DFT results

formula & space group & theory & modulus of rigidity [GPa] & Young's modulus [GPa] \\
\hline
CsNa2AsO4 & No. 121 & r2SCAN+rVV10 & 20 & 54 \\